Computed values

r2SCAN+rVV10 predicts that Bi₄Pt₃Ce₃ [I4̄3d] has a states at the Fermi level of 1.01 per eV per atom.
DFT-r2SCAN gives TiFe2Pt3 [Pmmm] a states at the Fermi level of 0.47 per eV per atom.
DFT-r2SCAN predicts that Y₆GeP₂Se₃ [C2/m] has a states at the Fermi level of 0.29 per eV per atom.
DFT-r2SCAN predicts that SrAu2SnGe [P4/nmm] has a states at the Fermi level of 0.34 per eV per atom.
DFT-r2SCAN gives IrLi₅O₆ [C2/m] a states at the Fermi level of 0.32 per eV per atom.
DFT-r2SCAN gives ScTi2Mo [P4/mmm] a states at the Fermi level of 0.89 per eV per atom.
DFT-r2SCAN predicts that In3Ga7 [C2/m] has a states at the Fermi level of 0.37 per eV per atom.
DFT-r2SCAN gives Al₃ZnPt₄La₂ [P4̄m2] a states at the Fermi level of 0.74 per eV per atom.
DFT-r2SCAN gives GaFe₄Sb₁₂ [Im3̄] a states at the Fermi level of 0.25 per eV per atom.
DFT-r2SCAN gives Ir₂RhNi [C2/m] a states at the Fermi level of 1.00 per eV per atom.
DFT-r2SCAN gives Cu₃Sr₂Si [Pmm2] a states at the Fermi level of 0.59 per eV per atom.
DFT-r2SCAN gives Ag₃NiY₂ [Pmm2] a states at the Fermi level of 0.71 per eV per atom.
DFT-r2SCAN gives CuY₂Si₃ [Imm2] a states at the Fermi level of 0.32 per eV per atom.
DFT-r2SCAN gives pašavaite (Pb₂Pd₃Te₂) a states at the Fermi level of 0.23 per eV per atom.
DFT-r2SCAN predicts that AuAgY [Cmcm] has a states at the Fermi level of 0.36 per eV per atom.
DFT-r2SCAN gives Pd₃RhHf₈ [P4/mmm] a states at the Fermi level of 0.66 per eV per atom.
DFT-r2SCAN predicts that CuAlSe2 [R3m] has a states at the Fermi level of 0.043 per eV per atom.
DFT-r2SCAN gives V2Ru3Ge [Cmmm] a states at the Fermi level of 0.47 per eV per atom.
DFT-r2SCAN gives AlGa₃In [C2/m] a states at the Fermi level of 0.35 per eV per atom.
DFT-r2SCAN gives Al₅Zn₆Ag [C2/m] a states at the Fermi level of 0.27 per eV per atom.
DFT-r2SCAN gives Ga₄PdIr₃La₂ [P4̄m2] a states at the Fermi level of 0.57 per eV per atom.
DFT-r2SCAN gives VMnGa [P63/mmc] a states at the Fermi level of 0.57 per eV per atom.
DFT-r2SCAN gives La3Ni2Pd2Ge4 [Immm] a states at the Fermi level of 0.65 per eV per atom.
DFT-r2SCAN predicts that RhZrHf [P4/mmm] has a states at the Fermi level of 0.69 per eV per atom.
DFT-r2SCAN gives Sc2GaSb [Cmcm] a states at the Fermi level of 0.38 per eV per atom.
DFT-r2SCAN gives Zn₄AgTi [P6/mmm] a states at the Fermi level of 0.47 per eV per atom.
DFT-r2SCAN gives V₈Nb₃Ti [P3m1] a states at the Fermi level of 1.22 per eV per atom.
DFT-r2SCAN predicts that GaPt₂Sc [Cmcm] has a states at the Fermi level of 0.47 per eV per atom.
DFT-r2SCAN gives Zr2Pd2Bi [P4/mbm] a states at the Fermi level of 0.45 per eV per atom.
DFT-r2SCAN gives AuCuPd₂ [R3̄m] a states at the Fermi level of 0.51 per eV per atom.
r2SCAN+rVV10 predicts that AuAg₂SiTe₄ [I4̄2m] has a states at the Fermi level of 0.64 per eV per atom.
DFT-r2SCAN predicts that Ni₇Co₂La₃ [R3̄m] has a states at the Fermi level of 0.84 per eV per atom.